[DD-PBE0 on HSE06 geometries] ZrHfO4 in No. 7, W-on-Hf substitution adjacent to an Al-on-Hf substitution, polar orthorhombic phase, Hf and Zr in alternate (001) planes, charge -1, spin 1, about C1 symmetry, nucleus: W with 7 O at 1.98 to 2.31 Å, part of the defect and with the most spin (remark: transition-metal guests' couplings missed their lab check; the orbital term is left out, and may be large; the isotropic part lacks core polarization): dipolar hyperfine constant T(¹⁸³W) (A∥ = A_iso + 2T) = 10.0 MHz